Simulation summary

r2SCAN meta-GGA gives Mn2Ba2O5(11-1) (C2, no. 5) a surface energy σ of 0.94 J m⁻².
r2SCAN meta-GGA predicts that Be5CaP4(0001) (R3m, no. 160) (remark: may be polar) has a surface energy σ of 0.54 J m⁻².
r2SCAN meta-GGA gives Mn3Cr2H5(107) (I4/mmm, no. 139) a surface energy σ of 1.43 J m⁻².
r2SCAN meta-GGA predicts that the (0001) surface of La2MoO6 (R-3) has a surface energy σ of 0.17 J m⁻².
r²SCAN+rVV10 predicts that the (11-20) surface of KHgAs (P63/mmc) has a surface energy σ of 0.51 J m⁻².
r2SCAN meta-GGA gives Ni9Ti2Si(10-11) (R-3m, no. 166) (ISPIN = 1) a surface energy σ of 2.53 J m⁻².
r²SCAN+U gives PdMn3F8(10-11) (R-3, no. 148) a surface energy σ of 0.72 J m⁻².
DFT (PBEsol) predicts that the (10-11) surface of Zr3O (R-3m) has a surface energy σ of 1.80 J m⁻².
r²SCAN+rVV10 predicts that Sn2Na2Se3(11-1) (Cc, no. 9) has a surface energy σ of 0.36 J m⁻².
r2SCAN meta-GGA gives GaZnMn6Nb6Si4(102) (Pmm2, no. 25) a surface energy σ of 2.04 J m⁻².
r2SCAN meta-GGA predicts that cubic Laves phase Ni2Ce(331) (ISPIN = 1) has a surface energy σ of 1.45 J m⁻².
r2SCAN meta-GGA predicts that Co3Si5(211) (I4/m, no. 87) has a surface energy σ of 1.60 J m⁻².
r²SCAN+rVV10 predicts that Sn3MgTe4(100) (Pm-3m, no. 221) has a surface energy σ of 0.36 J m⁻².
r2SCAN meta-GGA predicts that CoCrErSi2(102) (P4/nmm, no. 129) has a surface energy σ of 1.89 J m⁻².
r2SCAN meta-GGA predicts that KPF6(12-32) (R-3, no. 148) has a surface energy σ of 0.21 J m⁻².
r2SCAN meta-GGA gives VNbSrKO6(111) (Fddd, no. 70) a surface energy σ of 0.88 J m⁻².
r2SCAN meta-GGA gives the (110) surface of TaTcO4 (I41md) a surface energy σ of 1.36 J m⁻².
r2SCAN meta-GGA gives the (102) surface of Mn2Co4SiAs (I41/amd) a surface energy σ of 2.00 J m⁻².
r2SCAN meta-GGA gives Ti3AlTbCa3O12(100) (Pc, no. 7) a surface energy σ of 1.42 J m⁻².
r2SCAN meta-GGA gives the (10-11) surface of Y2BiSe (P63/mmc) a surface energy σ of 0.79 J m⁻².
r2SCAN meta-GGA predicts that the (100) surface of BeB2C2 (Pnnm) (remark: perhaps lowered by a distortion) has a surface energy σ of 0.55 J m⁻².
r²SCAN+rVV10 predicts that the (101) surface of ZnMnSn2N4 (I-4) has a surface energy σ of 1.67 J m⁻².
DFT (PBEsol) gives the (110) surface of Mo2Re2H3 (Pbam) a surface energy σ of 2.83 J m⁻².
r2SCAN meta-GGA predicts that PtCo4(101) (I4/m, no. 87) has a surface energy σ of 2.25 J m⁻².
r2SCAN meta-GGA predicts that TlPd(110) (P213, no. 198) has a surface energy σ of 0.63 J m⁻².
r2SCAN meta-GGA gives IrFe4(110) (I4/m, no. 87) a surface energy σ of 2.66 J m⁻².
r2SCAN meta-GGA predicts that MoMn2O5(001) (I41/amd, no. 141) (remark: may be polar) has a surface energy σ of 1.04 J m⁻².
r2SCAN meta-GGA gives the (10-14) surface of Rh2S3 (R-3) a surface energy σ of 0.88 J m⁻².
r2SCAN meta-GGA gives BaSbTe3(011) (P21/c, no. 14) a surface energy σ of 0.25 J m⁻².
r2SCAN meta-GGA predicts that ZnPd2Ni(101) (I4/mmm, no. 139) has a surface energy σ of 1.73 J m⁻².
r2SCAN meta-GGA gives the (10-11) surface of Ti3W2B4C3 (P-6m2) a surface energy σ of 2.98 J m⁻².
r2SCAN meta-GGA predicts that CuNiNb6(211) (Pm-3, no. 200) has a surface energy σ of 2.31 J m⁻².